First-principles data

Within r2SCAN+rVV10, polar orthorhombic (Pca21) Hf0.5Zr0.5O2 with Y on 6.25% of the cation sites and compensating vacancies on 1.56% of the O sites ((111) film at 0% biaxial strain, one quasi-random Hf15Zr15Y2O63 cell, uniform polarization reversal through the tetragonal structure) (remark: this method missed its lab check; real films switch at far lower fields) is found to have an intrinsic coercive field for forward switching, from the steepest slope of the energy path of 10.7 MV/cm and an intrinsic E_c from the steepest slope of the path (backward) of 8.8 MV/cm.

The reaction C2H3O2* + H2O → AcOH + OH* at a full inhibitor layer of acetic acid (bound by AcOH + OH* → C2H3O2* + H2O; 3.4 per nm²) on amorphous WO3 with an OH density of 4.1 nm⁻², as a model of native W oxide (1.46 nm² cell) was studied in HSE06-D3(BJ)//r2SCAN+rVV10 (remark: r2SCAN+rVV10 missed its lab check on layers' densities and losses; a higher saddle may lie on the way; one patch of a glass that a learned potential made; other bonds change too), where its energy barrier with respect to the adsorbed state equals 1.88 eV.

the gas-phase dissociative ionization e⁻ + IF7 → IF6⁺ + F + 2 e⁻ was studied in CCSD(T)//ωB97X-D3(BJ) (remark: not checked against measurements), where its thermochemical threshold at 0 K equals 11.87 eV.

the gas-phase dissociative electron attachment e⁻ + GaMe3(PH3) → GaMe2(PH3) + CH3⁻ was studied in PBE0-D3(BJ)//ωB97X-D3(BJ) (remark: not checked against measurements), where its thermochemical threshold at 0 K equals 3.17 eV.

elemental silicon (Fd-3m) (in shear on (001) along [100], other stresses relaxed) was studied in r²SCAN (remark: past the first instability in r2SCAN), where its ε_⊥ (normal to the slip plane) at shear strain γ = 24.5% equals 1.5 %, its ε_⊥ (normal to the slip plane) at shear strain γ = 25.6% equals 1.4 %, its ε_⊥ (normal to the slip plane) at shear strain γ = 28% equals 1.0 % and its ε_⊥ (normal to the slip plane) at shear strain γ = 31.5% equals -0.4 %.

Within r2SCAN+rVV10, TiI4 on amorphous SiO2 with 4.1 OH/nm² (coverage 0.69 per nm², intact) (remark: this method missed its lab check; one small patch, and a learned potential made the glass; the surface is metastable, as it has a lower form) is found to have an E_slab+ads − E_slab − E_ads,free of -0.81 eV.

Within HSE06, near-interfacial V_In defect with one H atom added, a-Al2O3 on a-In3GaZn2O8 (2.3 Å into the amorphous In3GaZn2O8 from interface 1) (remark: one site in one model; one charge is only metastable; the glass itself may hold the carrier; this method missed its lab check) is found to have a defect level (0/-1) above E_V of a-In3GaZn2O8 of 2.53 eV.

CH3CH(CH3)C(CH3)CH3 on the Ru/Si-terminated CsCl-type RuSi(110) surface was studied in optB88-vdW//rev-vdW-DF2 (remark: the same calculation in rev-vdW-DF2 missed its lab check), where its formation energy referenced to gas-phase CH4 and H2 equals 3.32 eV.

Within PBEsol on r2SCAN geometries, Si impurity in titanium diboride (P6/mmm) (rich limits set by the pure elements or spontaneous vacancies, ignoring other compounds) (remark: not checked against measurements; may not be converged with the cell's size; this route is in doubt) is found to have an equilibrium interstitial diffusion activation energy Q in the Ti-rich limit, measured from its lowest-energy site of 9.97 eV and an equilibrium interstitial diffusion activation energy Q in the B-rich limit, measured from its lowest-energy site of 8.81 eV.

Within r²SCAN, a Ga atom (bonded to 4 O; 3.79 Å from the defect) at an O vacancy (charge +2; the missing O was bonded to 2 Ga and 1 Zn; nearest metals Zn at 2.6 Å, Ga at 2.9 Å, Ga at 3.0 Å, Ga at 3.1 Å and Ga at 3.2 Å) in non-crystalline Ga-Zn oxide of metal composition Ga:Zn = 2:1 (remark: such values missed their lab check; a learned potential made the glass) is found to have a C_Q (e²qQ/h) of ⁷¹Ga of -16.1 MHz and a η (EFG) of 0.81.

Within rev-vdW-DF2, F in place of one Ni atom 4.2 Å below the Al/Ni-terminated NiAl(110) surface is found to have a height h of F above the top atoms of the bare surface of -4.44 Å, a displacement Δr of F from its nominal lattice site of 0.66 Å, a shortest F–Al distance of 1.97 Å, a F Bader charge of -1.03 e and a maximum displacement of the host atoms of 0.24 Å.

Within r²SCAN, an O atom (bonded to 3 Ga; 3.55 Å from the defect) (the lower in coupling of 2 such) at interstitial H (charge +1; as a hydroxyl; nearest metals Ga at 2.4 Å, Ga at 2.5 Å, Ga at 2.6 Å, Ga at 2.6 Å and Ga at 2.7 Å) in amorphous Ga2O3 (remark: such values missed their lab check; a learned potential made the glass) is found to have a NQCC C_Q for ¹⁷O of 5.59 MHz and a η (EFG) of 0.37.

An aluminum–oxygen divacancy (VAl–VO) in α-aluminium oxide (R-3c) (charge -1) was studied in r²SCAN, where its Q_Al (Bader, single atom at r = 2.9 Å from the defect centre) equals 2.51 e, its Q_O (Bader, single atom at r = 2.9 Å from the defect centre) equals -1.67 e, its avg. Bader charge (2 O sites, 3.0 Å from defect center) equals -1.66 e, its Q_Al (Bader, single atom at r = 3.0 Å from the defect centre) equals 2.52 e, its Q_O (Bader, single atom at r = 3.2 Å from the defect centre) equals -1.68 e and its Q_O (Bader, single atom at r = 3.4 Å from the defect centre) equals -1.68 e.

a 2-atom Ir cluster on bare IrO2(110) (lowest form found, unreacted with the surface) was studied in r2SCAN+rVV10 (remark: this method missed its lab check; may include a change of the surface itself; the thin slab distorts), where its energy gain per atom on clustering of isolated adatoms (positive if clustering is favourable) equals 0.99 eV and its energy cost of splitting off one atom as an isolated adatom equals 1.98 eV.

The reaction Si-N + H2S → Si-SH + H-N of one molecule with one Si-N bond in a-Si3N4 (at one 1.82 Å bond picked for a low transition state, with the attacked Si bonded to 4 N, and the leaving N to 3 Si at angles of 90° and 134° to the bond, in the product) was studied in r2SCAN+rVV10 (remark: a learned potential made the glass; other bonds change too), where its distance of the departing nitrogen atom from the attacked silicon atom equals 3.23 Å, its Si(attacked)–S(molecule) distance equals 2.35 Å, its distance of the transferred hydrogen atom from the molecule's sulfur atom equals 3.68 Å and its separation between the departing nitrogen and the hydrogen being transferred equals 1.02 Å.

An O atom (bonded to 2 In and 2 Ga; 3.67 Å from the defect) at an O vacancy (charge 0; the missing O was bonded to 4 In; nearest metals In at 1.6 Å, In at 2.0 Å, In at 2.2 Å, In at 2.6 Å and Ga at 3.7 Å) in amorphous InGaZnO_x (In/Ga/Zn molar ratio 4/1/1) was studied in HSE06 on r2SCAN geometries (remark: such values missed their lab check; a learned potential made the glass; it may ionize in a larger cell; the sign means little, as η is near 1), where its NQCC C_Q for ¹⁷O equals -2.97 MHz.